DFT results

formula; space group; system; method; remark; result
TlCuHfSe₃; Cmcm, No. 63; -; r2SCAN+rVV10; -; E_form -1.0 eV/atom
Hf3Rh4HgCd; I4mm; -; r2SCAN+rVV10; -; cell volume per atom 17 Å^3/atom
Ag(100)|NiO|NiO|NiO at +1.2% strain; -; -; VASP (PBE+U); -; "E_vac − E_F 3.57 eV; E_ordering 57.2 meV; work per unit area to separate the interface into two free surfaces 0.473 J m⁻²"
Cu3Au-type TiIr₃; -; -; r2SCAN; -; magnetization M 0.0 μB per atom
TlScS₂; P6₃/mmc, No. 194; (112̄0) facet, against: TiO2; HSE06, with the vacuum from r2SCAN+rVV10; -; "HSE06 ionization potential 4.38 eV; E_vac − E_C (HSE06) 2.93 eV"
Si: the Si(001) surface with 1 C, 2 F and 1 H added, and 1 Si removed, structure 63ebfa; -; -; our DFT code (PBEsol); -; E_rel (start = 0) -7.12 eV
CoIr₆Al; Fm3̄m, No. 225; -; r2SCAN; -; cell volume per atom 14 Å^3/atom
BaCaSiS4; Pnma; -; PBEsol; -; cell volume per atom 26 Å^3/atom
Nd₂Ru₂SnC; Immm, No. 71; -; r2SCAN; 4f moments left out; magnetization M 0.0 μB per atom
CsTcO4; Pnma; -; r2SCAN; -; E_form -1.9 eV/atom
LiSi₂N₃; Cmc2₁, No. 36; -; r2SCAN; -; "hydrogenic donor binding energy 223.55 meV; effective donor Bohr radius a_D 3.9 angstrom; effective static dielectric constant seen by a point charge 8.4"
+2% strained Si(111) with a mixed 2:1 H/SH termination; -; -; our DFT code (LDA); -; "grafting energy (ΔE_graft) -0.157 eV per site; electron affinity energy 4.54 eV"
IrB₂; P6₃/mmc, No. 194; -; r2SCAN+rVV10; -; E_form -0.1 eV/atom
PdPt; R3̄m, No. 166; NM calculation; r2SCAN; -; cell volume per atom 15 Å^3/atom
LaIrInGe2; P4/nmm; -; r2SCAN; -; E_form -0.7 eV/atom
Rh4Pt2AuBe3; P4mm; -; PBEsol; -; E_form -0.3 eV/atom